DFT results

At the PET-OMat-S (machine-learned potential) level, ordered Ge$_{1.5}$Si$_{1.5}$N$_{4}$ (C2, no. 5) (biaxially strained by +1% in the (010) plane) shows a strain energy per atom of 2.219 meV/atom and a mean in-plane normal stress in the tension-positive convention of 3.265 GPa. At the DFT-PBEsol level, γ-Ca$_{2}$SiO$_{4}$ (Pnma, no. 62) (+2.4% equibiaxial strain in (010), other strain components zero) shows a strain energy per atom of 9.645 meV/atom and a mean in-plane normal stress in the tension-positive convention of 4.839 GPa. At the MACE-MPA-0 (machine-learned potential) level, CoNiAl (P3m1, no. 156) (biaxially strained by -0.75% in the (10$\bar{1}$0) plane) shows a strain energy per atom of 1.186 meV/atom and a mean in-plane normal stress in the tension-positive convention of -2.139 GPa. At the DFT-PBEsol level, ordered W$_{0.75}$Mo$_{0.25}$O$_{3}$ (Pmm2, no. 25) (-4.5% equibiaxial strain in (001), other strain components zero) (remark: doubtful) shows a strain energy per atom of 97.89 meV/atom. According to PET-MAD-S 1.6 (machine-learned potential), MgGeN$_{2}$ (P3m1, no. 156) (biaxially strained by +0.5% in the (0001) plane) has a strain energy per atom of 0.614 meV/atom and a mean in-plane normal stress in the tension-positive convention of 1.629 GPa. At the SevenNet-l3i5 (machine-learned potential) level, Al$_{2}$SnO$_{5}$ (P$\bar{1}$, no. 2) (biaxially strained by -1.6% in the (001) plane) shows a strain energy per atom of 3.819 meV/atom and a mean in-plane normal stress in the tension-positive convention of -3.548 GPa. According to rigid-ion Morse (force field), MgCr2O4 (Cmc21) (+1% uniaxial strain along [001]) has a strain energy per atom of 0.914 meV/atom and an axial stress under uniaxial loading (tensile positive) of 3.050 GPa. According to rigid-ion Morse (force field), ordered Ba$_{0.5}$Sr$_{0.5}$ZrO$_{3}$ (P4/mmm, no. 123) (+1.6% strain along [100], no Poisson relaxation) has a strain energy per atom of 4.207 meV/atom and an axial stress under uniaxial loading (tensile positive) of 5.577 GPa. At the MACE-MPA-0 (machine-learned potential) level, TaCo6Ge6 (P6/mmm) (+2% uniaxial strain along [1-100], other dimensions held) shows a strain energy per atom of 4.661 meV/atom and an axial stress under uniaxial loading (tensile positive) of 5.584 GPa. According to Buckingham (force field), TiO2 (P3221) (+0.8% biaxial strain in the (0001) plane) has a strain energy per atom of 0.313 meV/atom and a mean in-plane normal stress in the tension-positive convention of 0.287 GPa. At the PET-OMat-S (machine-learned potential) level, a two-dimensional (2D) nanosheet of TaSe$_{2}$ (both in-plane lattice constants changed by -2%) shows a strain energy per atom of 11.30 meV/atom and a mean in-plane 2D stress (positive = tensile) of -2.550 N/m. At the PET-OMat-S+D3(BJ) (machine-learned potential) level, CdCl$_{2}$ (R$\bar{3}$m, no. 166) (biaxially strained by +3% in the (0001) plane) shows a strain energy per atom of 8.521 meV/atom and a mean in-plane normal stress in the tension-positive convention of 1.736 GPa. At the Stillinger-Weber (force field) level, ordered ZnS$_{0.8}$Te$_{0.2}$ (I$\bar{4}$m2, no. 119) (-4.5% equibiaxial strain in (001), other strain components zero) shows a strain energy per atom of 69.20 meV/atom and a mean in-plane normal stress in the tension-positive convention of -12.99 GPa. According to DFT-PBE, Ni$_{6}$InAs (P4/mmm, no. 123) (biaxially strained by +2.4% in the (100) plane) has a strain energy per atom of 7.113 meV/atom and a mean in-plane normal stress in the tension-positive convention of 3.737 GPa. According to PET-OMat-S (machine-learned potential), ordered Zr$_{0.25}$Ti$_{0.75}$Si$_{0.75}$Ge$_{0.25}$ (Pm, no. 6) (biaxially strained by -0.8% in the (001) plane) has a strain energy per atom of 1.606 meV/atom and a mean in-plane normal stress in the tension-positive convention of -2.010 GPa. According to rigid-ion Morse (force field), ordered Ge$_{0.5}$Si$_{0.5}$O$_{2}$ (Cmmm, no. 65) (biaxially strained by -2% in the (100) plane) has a strain energy per atom of 13.29 meV/atom and a mean in-plane normal stress in the tension-positive convention of -12.40 GPa. At the DFT (LDA) level, ZnGa$_{2}$O$_{4}$ spinel (uniaxial strain ∥ [111]: +1.2%) shows a strain energy per atom of 1.317 meV/atom and an axial stress under uniaxial loading (tensile positive) of 3.474 GPa. According to SevenNet-l3i5 (machine-learned potential), WRh3 (P63/mmc) (-2% biaxial strain in the (0001) plane) has a strain energy per atom of 17.20 meV/atom and a mean in-plane normal stress in the tension-positive convention of -9.963 GPa. According to GFN1-xTB (tight binding), Ga$_{6}$AlP$_{7}$ (R3m, no. 160) (uniaxial strain ∥ [11$\bar{2}$0]: +3%) has a strain energy per atom of 6.006 meV/atom and an axial stress under uniaxial loading (tensile positive) of 2.818 GPa. At the PET-OMat-S (machine-learned potential) level, ordered Sn$_{0.5}$Si$_{4.5}$C (Cm, no. 8) (uniaxial strain ∥ [010]: -3%) shows a strain energy per atom of 6.376 meV/atom and an axial stress under uniaxial loading (tensile positive) of -3.847 GPa. According to PET-OMat-S (machine-learned potential), RbZrBr$_{3}$ (P6$_{3}$/mmc, no. 194) ([1$\bar{1}$00], [11$\bar{2}$0] shear strain component = +3%) has a strain energy per atom of 0.509 meV/atom and a stress in shear of 0.155 GPa. At the PET-OMat-S (machine-learned potential) level, IrGe (Pnma, no. 62) (+1% equibiaxial strain in (001), other strain components zero) shows a strain energy per atom of 4.012 meV/atom and a mean in-plane normal stress in the tension-positive convention of 3.905 GPa. According to DFT-r2SCAN, InBN$_{2}$ (Cm, no. 8) (+3% strain along [010], no Poisson relaxation) has a strain energy per atom of 15.54 meV/atom and an axial stress under uniaxial loading (tensile positive) of 14.49 GPa. According to DFT-PBEsol, tetragonal BaTiO$_{3}$ (biaxially strained by +3% in the (100) plane) has a strain energy per atom of 14.43 meV/atom and a mean in-plane normal stress in the tension-positive convention of 5.644 GPa.